{"compound": "GeBi4Te7", "space_group": "P-3m1", "method": "r2SCAN meta-GGA", "electron effective mass [electron masses]": 0.13, "expt.": "electron mass 0.27 m_e (298 K, conductivity mass, strongly degenerate n-type, plasma-edge reflectivity)"}
{"compound": "Lu2ZrN2S2", "space_group": "P-6m2", "method": "PET-OMAD-S (machine-learned potential)", "volume [Å³ per atom]": 17.6}